Computed values

[transition-state theory on optB88-vdW//r2SCAN+rVV10] pristine Co(0001), reaction MoOF4 → MoOF3* + F*, 0.84 nm² slab cell, gas phase at 10 Pa (remark: r2SCAN+rVV10 missed its lab check on sticking probabilities; no saddle was found; the adsorbed molecule has a nearly broken bond; the product can fall back, so it assumes a further step that takes 1 s): log10 of the net rate per site in s⁻¹ at 150 °C, ignoring competing reactions = 4.2, log10 of the net rate per site in s⁻¹ at 250 °C, ignoring competing reactions = 1.9, log10 of the net rate per site in s⁻¹ at 350 °C, ignoring competing reactions = -0.5, log10 of the net rate per site in s⁻¹ at 450 °C, ignoring competing reactions = -2.2
[a collision-limit estimate on CCSD(T)//PBE0-D3(BJ)] gas-phase reaction GaHEt2 → GaHEt + Et (remark: not checked against measurements): common logarithm of an upper bound on the high-pressure-limit rate constant in s⁻¹ at 200 °C = -13.2, common logarithm of an upper bound on the high-pressure-limit rate constant in s⁻¹ at 300 °C = -7.4, common logarithm of an upper bound on the high-pressure-limit rate constant in s⁻¹ at 400 °C = -3.3
[HSE06] α-Al₂O₃ in R-3c, hydrogen interstitial adjacent to an aluminum-site vacancy, lowest-energy structure taken separately for each charge (remark: the supercell may bias an open shell's anisotropy; not checked against measurements): change in defect formation energy at -1.5% volumetric strain under hydrostatic deformation, charge state -1, Fermi level at the VBM = 85 meV, change in defect formation energy at +1.5% volumetric strain under hydrostatic deformation, charge state -1, Fermi level at the VBM = -97 meV, formation energy at -2% (001) biaxial strain relative to the unstrained crystal, charge state -1, Fermi level at the valence band maximum = -31 meV, formation energy at +2% (001) biaxial strain relative to the unstrained crystal, charge state -1, Fermi level at the valence band maximum = -334 meV, ΔE_form (-1% strain, uniaxial stress ∥ [100], q = -1, E_F at VBM, most stable orientation) = -14 meV, ΔE_form (+1% strain, uniaxial stress ∥ [100], q = -1, E_F at VBM, most stable orientation) = -64 meV
[PBEsol on rescaled r2SCAN geometries] Cu in Fm-3m, substitutional-interstitial Mg-N pair (Mg on the Cu site), supercell of 108 sites, pair distance 4.05 Å, 1 shared host neighbour, N with 6 neighbouring Cu (remark: not checked against measurements): binding energy (positive for attraction) = 0.010 eV
[scalar-relativistic CCSD(T)] neutral Cd atom interacting with a neutral Lu atom in vacuum, lowest electronic state found, head-on collision, vs. center-of-mass energy (remark: not checked against measurements): distance of closest approach at 1 eV = 2.393 angstrom, distance of closest approach at 3 eV = 2.152 angstrom, distance of closest approach at 10 eV = 1.821 angstrom, distance of closest approach at 30 eV = 1.513 angstrom, distance of closest approach at 100 eV = 1.208 angstrom
[PBE0-D3(BJ)//ωB97X-D3(BJ)] dissociative electron attachment to gas-phase HfS yielding S⁻ and Hf (remark: not checked against measurements; includes a large, rough spin-orbit shift; an atom's spin-orbit lowering may be too small): thermochemical threshold at 0 K = 3.87 eV
[ωB97M-V/SMD//B3LYP-D4] second transition state in the aqueous cleavage of the Si-H bond of SiH(GeH3)2-H (a cluster model of SiGe) by OH⁻, 3 further explicit waters, etchant at 1 mol/L, associative path; at this point: Si-H breaks: Wiberg bond index of the Si–H bond to the leaving group = 0.16, intrinsic atomic orbital partial charge on the central silicon atom = 0.72 e, IAO charge on the leaving H = -0.47 e
[r2SCAN on HSE06 geometries] diamond cubic Si, manganese substitutional, charge +1, spin 1, about Td symmetry, nucleus: Si with 4 Si at 2.36 Å, 7.69 Å from the atom with the most spin, mean of 12 alike (remark: may be spin-contaminated): local spin population from Voronoi analysis = -0.010 electrons
[PBEsol + Boltzmann transport with a constant relaxation time] Pt₅P₂ in C2/c, crystal structure from r²SCAN, cell edges b, c, a in order of increasing length (remark: the same calculation in r2SCAN missed its lab check on Hall coefficients for a constant mean free path; a component's sign depends on the scattering that is assumed): direction-averaged ordinary low-field Hall coefficient R_H at 295 K (negative for electrons) = 2.02 ×10⁻¹⁰ m³/C
[rev-vdW-DF2 on r2SCAN+rVV10 geometries] densified non-crystalline SiO₂, one He atom, lowest-energy solute site in one amorphous cell, centred 3.01 Å from the nearest atom of the solute-free host, minimum solute–host separation r(He–O) = 3.01 Å (remark: not checked against measurements; the glass is a bond-switching model): binding energy of the dissolved species in the host (free gas as zero, negative if bound) = -0.06 eV
[ωB97X-D3(BJ)] product complex of the gas-phase protolysis Mo(CH2CHCH2)Cp(CO)2 + HI → MoCpI(CO)2 + CH3CHCH2, in the singlet electronic state: Mo–C separation for the bond that undergoes scission in the reaction = 2.28 angstrom, molybdenum-carbon bond order from Mayer analysis for the bond that the reaction breaks = 1.25, H–I separation for the bond that undergoes scission in the reaction = 5.04 angstrom, hydrogen-iodine bond order from Mayer analysis for the bond that the reaction breaks = 0.00, Mo–I distance (bond formed in the reaction) = 2.81 angstrom, bond order (Mayer) of the Mo–I bond formed on going from reactants to products = 0.91
[ωB97M-V/SMD//B3LYP-D4] cleavage of the Si–N bond of the silicon nitride cluster model Si(NH₂)₂(OH)-NH₂ by HF in aqueous solution, with 3 extra explicit water molecules and 1 M etchant, via an associative route (remark: this method missed its lab check; ωB97M-V's Si-N barriers are far below those from measured etch rates): Gibbs energy of activation at 25 °C taken as the largest increase from the reactants or any preceding minimum = 19.8 kJ/mol, log₁₀(k_TST/s⁻¹) per bond (25 °C, [etchant] = 1 M) = 9.3
[r2SCAN-D4//ωB97X-D3(BJ)] vapor-phase elimination of atomic F from SbF₅ to give SbF₄ (remark: not checked against measurements): BDE(0 K) = 4.14 eV
[r2SCAN+rVV10] NH₂/NH-terminated a-Si₃N₄ with 3.4 HCl/nm² adsorbed (rearranged structure), removal of one surface atom as SiCl4(g), 1.16 nm^2 surface supercell (remark: not checked against measurements; a rebuilt layer, which a real surface needn't reach; an upper bound; one patch of a glass that a learned potential made): energy of removal at the most favourable site found, using surface ligands where any are needed = 4.73 eV
[ωB97M-V//ωB97X-D3(BJ)] dipolar dissociation (DD) channel e⁻ + SnF(NH₂)₂ → [NH₂]⁻ + [SnF(NH₂)]⁺ + e⁻ (gas phase) (remark: not checked against measurements): thermochemical threshold at 0 K = 9.51 eV
[rev-vdW-DF2//r2SCAN+rVV10] AlCl3 adsorbed on bare zinc-blende ZnS(110), undissociated, 0.82 molecules/nm² (remark: the same calculation in r2SCAN+rVV10 missed its lab check; counts from the monomer, though the vapour can be largely dimers): E_ads (negative for stable adsorption) = -1.78 eV
[PBEsol on rescaled r2SCAN geometries] Pd2Si in P-62m, free-standing 0.96 nm diameter [0001] nanowire, 18 atoms per repeat, as Pd12Si6: g(E_F), electronic density of states per atom at the Fermi level = 0.367 states/(eV atom)
[HSE06 on r2SCAN geometries] amorphous In-Zn-O with In:Zn = 1:2, In atom (bonded to 5 O; 3.09 Å from the defect) at interstitial H (charge +1; as a hydroxyl; nearest metals Zn at 2.4 Å, Zn at 2.6 Å, Zn at 2.6 Å, Zn at 2.6 Å and Zn at 2.7 Å) (remark: such values missed their lab check, which had only other elements; a learned potential made the glass; the structure isn't a minimum in HSE06): ¹¹⁵In NMR quadrupolar coupling parameter C_Q = 174 MHz
[r2SCAN+rVV10] SiMe3Cl adsorbed on θ-TaN(0001), with a full layer of NH in the places of the next N, undissociated, 1.12 molecules/nm² (remark: an idealized termination): distortion energy of the surface on adsorption = 0.02 eV, molecular deformation energy on adsorption = 0.00 eV, adsorbate-slab interaction energy, excluding deformation energies = -0.50 eV, ΔE_c,nl on adsorption (nonlocal dispersion term) = -0.36 eV
[RPA@r2SCAN on r2SCAN+rVV10 geometries] ZrO₂ in space group Pca2₁ (No. 29), (001)-oriented layer strained biaxially by +1%, whole-crystal polarization flip by way of the tetragonal polymorph (remark: not checked against measurements): activation barrier for ferroelectric switching = 48.2 meV per formula unit
[LC-ωPBE-D3(BJ)/SMD//B3LYP-D4] aqueous Si–N bond cleavage in Si(OH)₂F-NHSiH₃ (Si3N4 cluster model) by H2O with the assistance of H₃PO₄, with 3 extra explicit water molecules and 1 M etchant, via an associative route (remark: this method missed its lab check; ωB97M-V's Si-N barriers are far below those from measured etch rates): Gibbs energy of activation at 25 °C taken as the largest increase from the reactants or any preceding minimum = 38.9 kJ/mol, log₁₀(k_TST/s⁻¹) per bond (25 °C, [etchant] = 1 M) = 6.0
[r2SCAN + transition-state theory with a kT/h prefactor] regular O atom near the amorphous Al₂O₃/bixbyite In₂O₃(001) interface, 3.0 Å into the amorphous Al2O3 from interface 1, total charge +1, reaction: O-H → H on another O, sought towards the channel's middle (remark: one path at one site in one model; not checked against measurements): log10 of the ZPE-corrected forward rate constant in s⁻¹ at 125 °C = 10.2, log10 of the ZPE-corrected forward rate constant in s⁻¹ at 400 °C = 11.5, log10 of the ZPE-corrected reverse rate constant in s⁻¹ at 125 °C = 7.1, log10 of the ZPE-corrected reverse rate constant in s⁻¹ at 400 °C = 9.7
[B2GP-PLYP-D3(BJ)//ωB97X-D3(BJ)] the gas-phase dissociative ionization e⁻ + HfEt → Hf⁺ + C2H5 + 2 e⁻ (remark: not checked against measurements; an atom's spin-orbit lowering may be too small): thermochemical threshold at 0 K = 9.22 eV
[LAK on r2SCAN geometries] In-Ga-Zn oxide (amorphous, 5:1:6 metal atomic ratio), O atom (bonded to 1 In and 3 Zn at 1.92 to 2.12 Å), defect-free quenched configuration #3 (remark: such values missed their lab check; a learned potential made the glass): electric quadrupole coupling constant C_Q of the O-17 nucleus = -2.42 MHz